DFT results

r²SCAN run on Pbca Hf₀.₅Zr₀.₅O₂ doped with W on 6.25% of cation sites, charge-compensated by vacancies on 3.12% of cation sites, 0 GPa, Zr₁₅Hf₁₄W₂O₆₄ quasirandom supercell, single configuration (remark: not checked against measurements) finished: ΔE vs. Pca2_1 = 2.6 meV per formula unit
r2SCAN+rVV10 run on tetragonal (P42/nmc) HfO2 with Be on 6.25% of the cation sites and compensating vacancies on 3.12% of the O sites, stress-free, one quasi-random Hf30Be2O62 cell (remark: the tetragonal cell is distorted, and is tetragonal only on average) finished: average Bader charge of Be = 1.76 e, average Bader charge of Hf = 2.73 e, average Bader charge of O = -1.38 e
ωB97M-V//r2SCAN+rVV10 run on mono-H-terminated Si(111), one H per top-layer Si, etch step (*Si)SiCl3 + HF(g) → *SiH + SiCl3F(g) (HF breaking the last Si-Si back bond), lateral cell area of 1.15 nm² (remark: r2SCAN+rVV10 missed its lab check on barriers) finished: forward activation barrier starting from the adsorbed reactant = 2.07 eV, energy of the TS referenced to the separated reactants = 1.89 eV, reverse activation energy from the adsorbed products = 3.02 eV
B2GP-PLYP-D3(BJ)//ωB97X-D3(BJ) run on Br⁻ + TeH⁺ ion-pair channel of gas-phase TeHBr under electron impact (remark: not checked against measurements) finished: thermochemical reaction threshold ΔE(0 K) = 7.74 eV
HSE run on interstitial N in a stack of amorphous HfO2 and amorphous SiO2 between TiN(001) electrodes with 1.7 more O per nm², 2.1 Å from the electrode's outer plane at interface 1 (with the amorphous HfO2), 8.6×10¹³ per cm² (remark: one site in one model; the defect moves or rebonds away from this site; includes a wider rearrangement of the stack; not checked against measurements) finished: defect formation energy for electrons exchanged with the electrode Fermi level, with respect to N₂ molecules = -1.31 eV
r2SCAN+rVV10 run on bare TiN(100), bis(ethylcyclopentadienyl)ruthenium adsorbed on a full inhibitor layer of butylamine (bound by BuNH2 → C4H10N* + ½ H2; 5.6 per nm²), less one molecule per cell,, 1.78 nm² cell finished: nearest molecule-to-inhibitor H-H distance = 2.30 Å, h(Ru) of the precursor above the uppermost heavy atom of the unperturbed layer = 2.2 Å, net molecular charge in the adsorbed state (Bader partitioning) = 0.01 e
rev-vdW-DF2 run on surface reaction HN(CH₃)₂* → N(CH₃)₂* + H* on the Ni-terminated δ-Ni₂Si(100) surface (axes b < a < c) (remark: not checked against measurements) finished: reaction energy relative to isolated adsorbed species, without coadsorbate interactions = 0.32 eV
r²SCAN run on amorphous phase of In-Ga-Zn-O with 2:1:1 cation stoichiometry, Zn atom (bonded to 4 O; to 5 O without the defect; 3.09 Å from the defect) at an O vacancy (charge +2; the missing O was bonded to 1 In, 2 Ga and 1 Zn; nearest metals Ga at 2.1 Å, Ga at 2.2 Å, In at 2.7 Å, Ga at 3.0 Å and Zn at 3.1 Å) (remark: such values missed their lab check; a learned potential made the glass; includes a lasting rearrangement of the glass) finished: ⁶⁷Zn NMR quadrupolar coupling parameter C_Q = 26.9 MHz, quadrupolar asymmetry = 0.37
optB88-vdW//rev-vdW-DF2 run on reaction Ru(EtCp)(dmpd)(g) + 4 H2(g) → Ru(s) + 7 C2H4(g), dmpd: 2,4-dimethylpentadienyl (remark: this method missed its lab check, putting depositions too far uphill) finished: reaction energy without zero-point or thermal corrections = 2.12 eV, Gibbs free energy of reaction at 200 °C and 1 bar partial pressure of each gas = 0.05 eV, Gibbs free energy of reaction at 300 °C and 1 bar partial pressure of each gas = -0.45 eV, Gibbs free energy of reaction at 400 °C and 1 bar partial pressure of each gas = -0.92 eV
B2GP-PLYP-D3(BJ)//ωB97X-D3(BJ) run on gaseous NbFCl2, name: dichlorofluoroniobium (remark: the singlet is spin-contaminated, so the true gap may differ much) finished: ΔE(triplet → singlet) excluding zero-point energy = 0.21 eV
BEEF-vdW on rescaled rev-vdW-DF2 geometries run on Si-terminated CoSi₂(111) slab with C substituted at one Si site 6.1 Å below the surface (remark: the same calculation in rev-vdW-DF2 missed its lab check on pure metals; the thin clean slab is slightly more stable with its upper planes slid; a whole plane shifted sideways, so it may depend on the slab's size) finished: ΔE_f(C_Si) vs. CH₄(g) − 2 H₂(g) and solid Si = 4.21 eV
r2SCAN+rVV10 run on La-doped wurtzite AlN with La on 16.7% of cation sites, (0001) film, biaxial strain ε = -2%, one quasi-random cation arrangement in an Al₄₀La₈N₄₈ cell (remark: not checked against measurements) finished: v_L along c at constant D = 8.97 km/s
LAK on r2SCAN geometries run on amorphous phase of In-Ga-Zn-O with 1:1:2 cation stoichiometry, Zn atom (neighbours O at 1.90, 1.93 and 1.98 Å; nearest metal Ga at 3.08 Å; 2.06 Å from the defect) at an O vacancy (charge +1; the missing O was bonded to 1 Ga and 3 Zn; nearest metals Ga at 1.6 Å, Zn at 2.0 Å, Zn at 2.1 Å, Zn at 2.3 Å and Zn at 3.3 Å) (remark: not checked against measurements; a learned potential made the glass; the isotropic part lacks core polarization; this form is never the stable one in HSE06) finished: A_iso(⁶⁷Zn) = 18.1 MHz, ⁶⁷Zn HFC tensor principal value of least magnitude = 13.0 MHz, intermediate-magnitude ⁶⁷Zn A-tensor principal component = 14.0 MHz, principal ⁶⁷Zn hyperfine coupling constant of largest magnitude = 27.3 MHz
RPBE//rev-vdW-DF2 run on the reaction SiFN(CH3)2* → N(CH3)2* + SiF* on Si-terminated C54-TiSi2(111) finished: E_a from the adsorbed reactant = 0.53 eV
HSE run on tetragonal rutile tin dioxide, gallium replacing tin (Ga_{Sn}), energetically preferred configuration in each charge state (remark: the supercell may bias an open shell's anisotropy; not checked against measurements) finished: rate of change of formation energy with (001) in-plane biaxial tensile strain at charge 0 = 26 meV/%, ∂E_form/∂ε for [100] uniaxial loading with free lateral relaxation, tensile strain positive, charge 0 = 6 meV/%
ωB97M-V//ωB97X-D3(BJ) run on gas-phase dissociation SbCl2(SMe) → SbCl2 + SMe (remark: not checked against measurements) finished: bond dissociation energy (BDE) at 0 K = 2.49 eV
RPBE-D3//r2SCAN+rVV10 run on substrate-free MoS₂ monolayer with sulfur vacancies on 1/16 of its top-face S sites and adsorbed NO, associative (non-dissociative) adsorption at 0.72 nm⁻² (remark: not checked against measurements) finished: ΔE_ads (negative means binding) = -2.29 eV
scalar-relativistic CCSD(T) run on isolated In⁰–Bi⁰ atom pair, energy: CM frame, scattering: classical, potential: repulsive part, state: lowest found (remark: not checked against measurements) finished: σ_m at 100 eV = 5.89 Å², σ_m at 300 eV = 3.94 Å²
r²SCAN run on cubic magnesium oxide in Fm3̄m, (110) cleavage, both surfaces Mg–O terminated, initial interplanar distance 1.48 Å at the cleavage plane finished: cleavage stress σ at an opening of 1.05 Å (unrelaxed) = 27.8 GPa, cleavage stress σ at an opening of 1.4 Å (unrelaxed) = 19.3 GPa, cleavage stress σ at an opening of 1.9 Å (unrelaxed) = 10.5 GPa, cleavage stress σ at an opening of 2.6 Å (unrelaxed) = 4.17 GPa, cleavage stress σ at an opening of 3.6 Å (unrelaxed) = 1.00 GPa
CCSD(T)//ωB97X-D3(BJ) run on I atom loss from gaseous GeClI to form GeCl (remark: not checked against measurements) finished: bond dissociation energy (BDE) at 0 K = 2.69 eV
PBEsol on r2SCAN geometries run on C in Fd-3m, Ti on C's site at the coherent twin boundary on (111), charge 0 (remark: not checked against measurements) finished: E_seg at the site nearest the fault plane, negative for binding = -0.153 eV, segregation energy at the lowest-energy site near the fault (negative = bound) = -0.455 eV
ωB97X-D3(BJ) run on gaseous HfOBr, name: bromooxohafnium finished: ω_1 (harmonic, 3 modes in ascending order) = 143 cm^-1, ω_2 (harmonic, 3 modes in ascending order) = 263 cm^-1, ω_3 (harmonic, 3 modes in ascending order) = 976 cm^-1
r2SCAN+rVV10 with PBEsol's Born charges and ε∞ run on rutile TiO₂ with 1 Ti replaced by Al and 1 by Ta in a supercell of 8 formula units, lowest-energy config. found, (101) film strained to match RuO₂, s.g. P1, ideal rutile axes, monodomain, 0 K, const. strain (remark: this method missed its lab check; for one orientation of the dopants; undoped rutile TiO2 comes out much too soft) finished: effective dielectric constant perpendicular to the film plane over a ±1 MV/cm field range = 103, change in out-of-plane polarization from 0 to 1 MV/cm, for the stiffer sign of the field = 8.49 μC cm⁻², stored energy density at an out-of-plane field of 1 MV/cm in the stiffer direction = 4.11 J/cm³
r2SCAN+rVV10 run on bare Cu(111), reaction [C2H5O]* + Hf(NMe2)4 → NMe2* + [C2H5O]Hf(NMe2)3 (Hf(NMe2)4 = tetrakis(dimethylamido)hafnium) at a full inhibitor layer of ethanol (bound by EtOH → C2H5O* + ½ H2; 4.7 per nm²), 1.48 nm² cell (remark: not checked against measurements; the separated products may be too high) finished: energy of the separated products relative to the separated reactants = 0.18 eV
HSE run on monoclinic ordered Hf₀.₅Zr₀.₅O₂ in Pc, vacant oxygen site (Va_{O}), chemically ordered alloy, most stable configuration at every charge state (remark: not checked against measurements) finished: minimum eigenvalue of the elastic dipole tensor P(q = +2), electron chemical potential at the VBM (positive for a defect that expands the host) = -5.1 eV, elastic dipole tensor, middle principal component, q = +2, E_F at VBM, positive if the defect expands the lattice = 3.9 eV, largest principal value of the elastic dipole tensor in charge state +2 with the Fermi level at the VBM (positive for lattice expansion) = 5.0 eV
GGA-PBEsol run on polar orthorhombic (Pca21) Hf₀.₅Zr₀.₅O₂ with Gd on 6.25% of the cation sites and compensating vacancies on 1.56% of the O sites, biaxially strained (0%) (001) film, one Hf₁₅Zr₁₅Gd₂O₆₃ special quasi-random supercell, monodomain state, direction 1 the long axis and direction 3 the polar axis, with P measured from fluorite (remark: not checked against measurements) finished: piezoelectric strain coefficient d33,f of a clamped thin film, normal to the film plane = -3.91 pm/V
HSE run on zincblende indium phosphide in F4̄3m, phosphorus interstitial (Pᵢ), charge 0, spin 1/2, about Cs symmetry, nucleus: In with 5 P at 2.53 to 2.93 Å, 2.93 Å from the atom with the most spin, mean of 2 alike (remark: the isotropic part lacks core polarization) finished: ¹¹⁵In hyperfine A-tensor eigenvalue with the smallest absolute value = -26.0 MHz, principal ¹¹⁵In hyperfine coupling constant of intermediate magnitude = -36.8 MHz, largest-magnitude principal value of the ¹¹⁵In hyperfine tensor = -49.2 MHz
GGA-PBEsol run on monoclinic (P21/c) ZrO₂ where Sc occupies 3.12% of the cation sites and Cl occupies 1.56% of the anion sites, 0 GPa, Zr₃₁ScO₆₃Cl quasirandom supercell, single configuration (remark: not checked against measurements) finished: short lattice constant of the pseudocubic cell = 5.130 Å, middle pseudocubic lattice parameter = 5.239 Å, largest pseudocubic lattice parameter = 5.268 Å
PBE0-D3(BJ)/SMD//B3LYP-D4 run on Ge(GeH₃)₃-H + H₂O₂ reaction (Ge–H oxidation, aqueous, Ge cluster model), oxidation in a single elementary step, 1 molar etchant, 3 more waters included explicitly (remark: this method missed its lab check; the change with temperature is unreliable; B3LYP-D4 and ωB97M-V disagree, so the saddle may be misplaced; ωB97M-V's barriers for Ge and SiGe are far above those from measured etch rates) finished: log10 of the reaction rate per bond in 1/s from the Eyring equation at 80 °C with 1 M etchant = -5.8
PBEsol + Boltzmann transport run on delta-Ni₂Al₃ in P3̄m1 (remark: the same calculation in r2SCAN missed its lab check) finished: a-axis phonon-limited resistivity at 295 K = 4.60 μΩ·cm, electron-phonon resistivity at 295 K along [001] = 6.47 μΩ·cm, direction-averaged phonon-limited resistivity at 295 K = 5.09 μΩ·cm
transition-state theory on optB88-vdW//r2SCAN+rVV10 run on amorphous Si₃N₄ with 4.3×10¹⁴ cm⁻² NH₂ and 4.3×10¹⁴ cm⁻² NH, HfCl4 adsorbed on a full inhibitor layer of benzotriazole (bound by benzotriazole + NH2* → C6H4N3* + NH3; 3.4 per nm²), less one molecule per cell,, lateral cell area: 1.16 nm² (remark: not checked against measurements; one patch of a glass that a learned potential made; the slab has a lower form; with estimated vibrations) finished: activation energy of non-dissociative desorption at 250 °C (Arrhenius) = 1.39 eV, log10 k_des (k_des in s⁻¹) for desorption of the intact molecule at 150 °C = 2.2, log10 k_des (k_des in s⁻¹) for desorption of the intact molecule at 250 °C = 5.4, log10 k_des (k_des in s⁻¹) for desorption of the intact molecule at 350 °C = 7.5
r2SCAN+rVV10 run on a free-standing (110) film of 4 cation layers cut from cubic (fluorite, Fm-3m) CeO2, bare (remark: the same calculation in HSE06 missed its lab check; the k-mesh can miss a band edge) finished: IP (bulk VBM, average of both sides) = 5.54 eV